r2SCAN+rVV10 predicts that a surface Ta atom (bonded to H and 10 Ta, and to C of the adsorbate; 0.1 Å above the adsorbate-free surface's top heavy atom; one of 3 alike) beside reacted MgCp2 (split into C10H8Mg (on Ta) and 2 × H (on Ta)) on pristine tantalum (110) substrate (coverage 0.81 per nm²) (remark: other products may be lower) has a bond distance R(Ta–H) of 2.08 Å, a smallest bonded Ta–Ta distance of 2.82 Å, a longest Ta-Ta bond distance of 3.32 Å and a surface–adsorbate Ta–C bond length of 2.26 Å.